DFT results

Cu1 Fe2 Pd6 (Fmmm) was studied in DFT-r2SCAN, where its heat of formation equals -0.2 eV per atom.

Within r2SCAN+rVV10 shifted to the HSE06 gap, Ca2 Se4 Sn1 (Pbam) is found to have a n (E ∥ a, λ = 589 nm) of 3.10, a refractive index n along [010] at λ = 589 nm of 3.27 and a nc(589 nm) of 3.08.

Within DFT-r2SCAN, C2 Cr2 Sc1 (Fddd) is found to have a scandium 3d density of states at the Fermi energy per eV per scandium atom of 0.34, a chromium 3d density of states at the Fermi energy per eV per chromium atom of 0.74 and a carbon 2p density of states at the Fermi energy per eV per carbon atom of 0.052.

Within DFT-r2SCAN, Ge1 O2 (C2/c) is found to have a heat of formation of -1.7 eV per atom. In experiments on Ge1 O2 (phase not stated), the formation enthalpy is -580 kJ/mol (298 K).

Within DFT-r2SCAN, V4InGeN2 (P-6m2) is found to have a reflectivity at 450 nm of 46 %, a reflectivity at 550 nm of 48 %, a reflectivity at 633 nm of 49 % and a reflectivity at 650 nm of 50 %.

Within r2SCAN+rVV10, Cd1 Rb1 Sc1 Se3 (P2₁/m) is found to have an atomic volume of 28 Å^3/atom.

Within r2SCAN+SOC, As1 Ba2 Cd1 P1 (Cmc2₁) is found to have a spin-orbit split-off energy of 0.095 eV, a valence-band spin-splitting energy of 0.00 meV, a linear-in-k valence-band spin-splitting parameter of 0.07 eV Å and a CB spin splitting of 0.00 meV.

Within r2SCAN+U, Co2 La1 O6 Y1 (Pmc2₁) is found to have a pressure derivative of the band gap of 1.7 meV/GPa, a computed slope of Eg versus the natural logarithm of volume of -0.35 eV, a computed derivative of the smallest direct gap with respect to ln V of -0.25 eV and a bulk modulus of 203 GPa.

Within DFT-r2SCAN, La2 Pt8 Sb1 (Amm2) is found to have a real relative permittivity (n² − k²) at 633 nm of -4.9 and an ε″(633 nm) of 20.

Within DFT-r2SCAN, Rh3Tl2S2 (R-3m) is found to have a plasma energy ħω_p of 2.96 eV, an RMS Fermi velocity of 3.25 ×10⁵ m/s, a ρλ of 19.3 ×10⁻¹⁶ Ω m², a smallest intraband plasma frequency of 2.88 eV, a largest principal plasma frequency of 3.13 eV and a ρλ product along the best axis of 17.4 ×10⁻¹⁶ Ω m².

Fr2MgTe2 (Ibam) was studied in r2SCAN+SOC, where its valence-band spin-splitting energy equals 0.00 meV, its linear-in-k valence-band spin-splitting parameter equals 0.00 eV Å, its CB spin splitting equals 0.00 meV and its linear spin-splitting coefficient of the conduction band equals 0.00 eV Å.

Within DFT-r2SCAN, Hf1 Li2 Pd2 (I4/mmm) is found to have an unscreened Drude plasma frequency ħω_p of 4.90 eV, a smallest eigenvalue of the unscreened plasma frequency tensor of 4.30 eV, a lowest plasmon frequency of 9.84 eV, a plasmonic FOM (−Re ε/Im ε) at 633 nm of 0.41, a solar absorptance αs (opaque) of 41 % and a fraction of daylight transmitted by a 10-nm-thick film of 42 %.

Within DFT-r2SCAN, In5 Mo1 Ti6 (C2/m) is found to have a heat of formation of -0.2 eV per atom.

N1 Pt1 Ti2 (Cmcm) was studied in DFT-r2SCAN, where its titanium 3d density of states at the Fermi energy per eV per titanium atom equals 0.67, its platinum 5d density of states at the Fermi energy per eV per platinum atom equals 0.17 and its nitrogen 2p density of states at the Fermi energy per eV per nitrogen atom equals 0.043.

Au3 Ir2 Ti3 (P-62m) was studied in DFT-r2SCAN, where its DOS(EF) (with SOC) equals 0.66 per eV per atom.

Within DFT-r2SCAN, Co2 Ni1 Ti5 Zr2 (P4/mbm) is found to have a net spin moment of 0.2 μB/atom.